Computed values

[DFT-PBEsol] Ag1 Pd1 Sc2 (P4/mmm, #123): elastic constant C13 = 92.65 GPa, elastic constant C33 = 128.4 GPa, elastic constant C44 = 44.01 GPa, Voigt-Reuss-Hill Poisson ratio ν_VRH = 0.362, longitudinal sound speed in the polycrystalline material = 4.646 km s⁻¹, polycrystalline shear wave velocity = 2.162 km s⁻¹
[DFT (LDA)] Ba2 Ca1 Te3 (P3̄m1, #164): elastic constant C13 = 31.13 GPa, elastic constant C33 = 58.36 GPa, elastic constant C44 = 32.82 GPa, Voigt-Reuss-Hill Poisson ratio ν_VRH = 0.272, longitudinal sound speed in the polycrystalline material = 3.613 km s⁻¹, polycrystalline shear wave velocity = 2.021 km s⁻¹
[DFT-PBEsol] Ta2V (I4/mmm): elastic constant C13 = 163.5 GPa, elastic constant C33 = 289.4 GPa, elastic constant C44 = 55.11 GPa, Voigt-Reuss-Hill Poisson ratio ν_VRH = 0.371, longitudinal sound speed in the polycrystalline material = 4.442 km s⁻¹, polycrystalline shear wave velocity = 2.011 km s⁻¹
[DFT-PBEsol] Mg4 S1 Se1 Te2 (P3m1, #156): elastic constant C13 = 31.59 GPa, elastic constant C33 = 60.50 GPa, elastic constant C44 = 10.80 GPa, Voigt-Reuss-Hill Poisson ratio ν_VRH = 0.365, longitudinal sound speed in the polycrystalline material = 4.168 km s⁻¹, polycrystalline shear wave velocity = 1.922 km s⁻¹
[DFT-PBEsol] C1 Rh1 V2 (R3̄m, #166): elastic constant C13 = 151.5 GPa, elastic constant C33 = 499.4 GPa, elastic constant C44 = 89.30 GPa, ħω_p (directional average) = 5.201 eV, Drude plasma frequency for light polarized in the basal plane = 6.024 eV, c-axis Drude plasma frequency = 2.924 eV
[DFT-PBEsol] Mg1 Sr1 Zn2 (R3̄m, #166): elastic constant C13 = 18.43 GPa, elastic constant C33 = 46.66 GPa, elastic constant C44 = 11.97 GPa, ħω_p (directional average) = 5.198 eV, Drude plasma frequency for light polarized in the basal plane = 5.731 eV, c-axis Drude plasma frequency = 3.919 eV
[DFT (LDA)] Fr1 Te2 Y1 (P6₃/mmc, #194): elastic constant C13 = 23.07 GPa, elastic constant C33 = 64.93 GPa, elastic constant C44 = 22.67 GPa, Voigt-Reuss-Hill Poisson ratio ν_VRH = 0.267, longitudinal sound speed in the polycrystalline material = 3.000 km s⁻¹, polycrystalline shear wave velocity = 1.692 km s⁻¹
[DFT-PBEsol] Ni1 O6 Se1 Sr1 (P312, #149): elastic constant C13 = 64.15 GPa, elastic constant C33 = 148.9 GPa, elastic constant C44 = 47.38 GPa, Voigt-Reuss-Hill Poisson ratio ν_VRH = 0.291, longitudinal sound speed in the polycrystalline material = 6.303 km s⁻¹, polycrystalline shear wave velocity = 3.423 km s⁻¹
[DFT-PBEsol] Cd3 Hg1 Mg1 Te5 (R3m, #160): elastic constant C13 = 27.32 GPa, elastic constant C33 = 64.80 GPa, elastic constant C44 = 11.69 GPa, Voigt-Reuss-Hill Poisson ratio ν_VRH = 0.348, longitudinal sound speed in the polycrystalline material = 3.160 km s⁻¹, polycrystalline shear wave velocity = 1.524 km s⁻¹
[HISS] Ag2AuIn (P4/mmm): elastic constant C13 = 83.39 GPa, elastic constant C33 = 114.9 GPa, elastic constant C44 = 35.88 GPa, Voigt-Reuss-Hill Poisson ratio ν_VRH = 0.413
[DFT-PBEsol] C7 Si6 Ti1 (R3m, #160): elastic constant C13 = 73.68 GPa, elastic constant C33 = 491.5 GPa, elastic constant C44 = 24.52 GPa, Voigt-Reuss-Hill Poisson ratio ν_VRH = 0.324
[DFT-HSE06] Al3 As4 In3 P2 (P3m1, #156): elastic constant C13 = 37.46 GPa, elastic constant C33 = 139.9 GPa, elastic constant C44 = 32.60 GPa, Voigt-Reuss-Hill Poisson ratio ν_VRH = 0.273, Vickers hardness predicted by an empirical model = 5.643 GPa, longitudinal sound speed in the polycrystalline material = 5.207 km s⁻¹
[DFT-PBEsol] MgHgSn2P4 (I-4): elastic constant C13 = 51.34 GPa, elastic constant C33 = 85.69 GPa, elastic constant C44 = 38.04 GPa, Voigt-Reuss-Hill Poisson ratio ν_VRH = 0.307, longitudinal sound speed in the polycrystalline material = 4.536 km s⁻¹, polycrystalline shear wave velocity = 2.391 km s⁻¹
[DFT-PBEsol] Ac1 In1 Se2 (R3̄m, #166): elastic constant C13 = 28.63 GPa, elastic constant C33 = 49.21 GPa, elastic constant C44 = 22.36 GPa, Voigt-Reuss-Hill Poisson ratio ν_VRH = 0.299, longitudinal sound speed in the polycrystalline material = 3.062 km s⁻¹, polycrystalline shear wave velocity = 1.640 km s⁻¹
[DFT (LDA)] Al2GeS (I-42d): elastic constant C13 = 50.86 GPa, elastic constant C33 = 105.6 GPa, elastic constant C44 = 46.51 GPa, Voigt-Reuss-Hill Poisson ratio ν_VRH = 0.277, longitudinal sound speed in the polycrystalline material = 6.117 km s⁻¹, polycrystalline shear wave velocity = 3.398 km s⁻¹
[DFT-PBEsol] Pb1 Se2 Sr1 (P4/mmm, #123): elastic constant C13 = 14.52 GPa, elastic constant C33 = 121.9 GPa, elastic constant C44 = 15.27 GPa, Voigt-Reuss-Hill Poisson ratio ν_VRH = 0.269, longitudinal sound speed in the polycrystalline material = 3.645 km s⁻¹, polycrystalline shear wave velocity = 2.048 km s⁻¹
[DFT-PBEsol] Cd3 Mg3 Se5 Te1 (P3m1, #156): elastic constant C13 = 34.00 GPa, elastic constant C33 = 71.09 GPa, elastic constant C44 = 12.66 GPa, Voigt-Reuss-Hill Poisson ratio ν_VRH = 0.362, longitudinal sound speed in the polycrystalline material = 3.792 km s⁻¹, polycrystalline shear wave velocity = 1.762 km s⁻¹
[DFT-PBEsol] Cu2 Rh1 Sc1 (P4/mmm, #123): elastic constant C13 = 115.4 GPa, elastic constant C33 = 225.6 GPa, elastic constant C44 = 96.60 GPa, Voigt-Reuss-Hill Poisson ratio ν_VRH = 0.314, longitudinal sound speed in the polycrystalline material = 5.407 km s⁻¹, polycrystalline shear wave velocity = 2.818 km s⁻¹
[DFT-PBEsol] Mg3 Se7 Zn4 (R3, #146): elastic constant C13 = 36.86 GPa, elastic constant C33 = 96.92 GPa, elastic constant C44 = 18.43 GPa, Voigt-Reuss-Hill Poisson ratio ν_VRH = 0.334, longitudinal sound speed in the polycrystalline material = 4.394 km s⁻¹, polycrystalline shear wave velocity = 2.195 km s⁻¹
[DFT-PBEsol] LaPd2Ga (R-3m): elastic constant C13 = 68.51 GPa, elastic constant C33 = 114.3 GPa, elastic constant C44 = 24.60 GPa, Voigt-Reuss-Hill Poisson ratio ν_VRH = 0.350, longitudinal sound speed in the polycrystalline material = 3.956 km s⁻¹, polycrystalline shear wave velocity = 1.901 km s⁻¹
[optPBE-vdW] Al2 Co1 (I4/mmm, #139): elastic constant C13 = 108.6 GPa, elastic constant C33 = 196.8 GPa, elastic constant C44 = 132.3 GPa, Voigt-Reuss-Hill Poisson ratio ν_VRH = 0.309
[DFT-PBEsol] Ca2AuSb (P4/mmm): elastic constant C13 = 45.85 GPa, elastic constant C33 = 68.32 GPa, elastic constant C44 = 27.39 GPa, ħω_p (directional average) = 4.009 eV, Drude plasma frequency for light polarized in the basal plane = 2.627 eV, c-axis Drude plasma frequency = 5.867 eV
[DFT-PBEsol] Ga1 H1 Rb1 Sb1 (P3m1, #156): elastic constant C13 = 13.67 GPa, elastic constant C33 = 30.18 GPa, elastic constant C44 = 15.80 GPa, Voigt-Reuss-Hill Poisson ratio ν_VRH = 0.237, longitudinal sound speed in the polycrystalline material = 3.353 km s⁻¹, polycrystalline shear wave velocity = 1.967 km s⁻¹
[PBEsol+D3(BJ)] Cs1 I1 O6 Sr2 (R3̄, #148): elastic constant C13 = 25.95 GPa, elastic constant C33 = 90.12 GPa, elastic constant C44 = 23.19 GPa, Voigt-Reuss-Hill Poisson ratio ν_VRH = 0.316, longitudinal sound speed in the polycrystalline material = 4.240 km s⁻¹, polycrystalline shear wave velocity = 2.201 km s⁻¹
[optB88-vdW] Hf3 S5 Se1 (R3, #146): elastic constant C13 = 11.61 GPa, elastic constant C33 = 42.96 GPa, elastic constant C44 = 11.49 GPa, Voigt-Reuss-Hill Poisson ratio ν_VRH = 0.227
[DFT-PBEsol] Ba1 Hg1 Sn1 (P6̄m2, #187): elastic constant C13 = 19.45 GPa, elastic constant C33 = 43.88 GPa, elastic constant C44 = 18.13 GPa, Voigt-Reuss-Hill Poisson ratio ν_VRH = 0.263, longitudinal sound speed in the polycrystalline material = 2.925 km s⁻¹, polycrystalline shear wave velocity = 1.660 km s⁻¹
[DFT-r2SCAN] Al1 As1 P1 Tl1 (R3m, #160): elastic constant C13 = 33.41 GPa, elastic constant C33 = 127.2 GPa, elastic constant C44 = 30.03 GPa, Voigt-Reuss-Hill Poisson ratio ν_VRH = 0.272, longitudinal sound speed in the polycrystalline material = 4.462 km s⁻¹, polycrystalline shear wave velocity = 2.495 km s⁻¹
[DFT-PBEsol] Hf1 Nb1 Sn1 (I4mm, #107): elastic constant C13 = 93.44 GPa, elastic constant C33 = 250.2 GPa, elastic constant C44 = 87.17 GPa, ħω_p (directional average) = 3.134 eV, Drude plasma frequency for light polarized in the basal plane = 2.849 eV, c-axis Drude plasma frequency = 3.637 eV
[DFT-HSE06] Cd2 Fe3 Si1 (R3̄m, #166): elastic constant C13 = 44.37 GPa, elastic constant C33 = 210.8 GPa, elastic constant C44 = 62.42 GPa, maximum atom-resolved spin moment = 2.977 μB, Voigt-Reuss-Hill Poisson ratio ν_VRH = 0.233, longitudinal sound speed in the polycrystalline material = 4.967 km s⁻¹
[DFT-PBEsol] Ba1 Pd2 Zn1 (R3̄m, #166): elastic constant C13 = 26.18 GPa, elastic constant C33 = 88.56 GPa, elastic constant C44 = 13.19 GPa, ħω_p (directional average) = 4.692 eV, Drude plasma frequency for light polarized in the basal plane = 5.247 eV, mean ρ_0 × λ over crystal directions = 16.31 10⁻¹⁶ Ω m²
[HISS] HfAg2 (P6/mmm): elastic constant C13 = 59.70 GPa, elastic constant C33 = 182.1 GPa, elastic constant C44 = 28.63 GPa, Voigt-Reuss-Hill Poisson ratio ν_VRH = 0.325, longitudinal sound speed in the polycrystalline material = 3.817 km s⁻¹, polycrystalline shear wave velocity = 1.945 km s⁻¹
[DFT-PBEsol] Nb1 Pt2 V1 (P4/mmm, #123): elastic constant C13 = 176.5 GPa, elastic constant C33 = 447.1 GPa, elastic constant C44 = 169.8 GPa, Voigt-Reuss-Hill Poisson ratio ν_VRH = 0.271, longitudinal sound speed in the polycrystalline material = 5.492 km s⁻¹, polycrystalline shear wave velocity = 3.076 km s⁻¹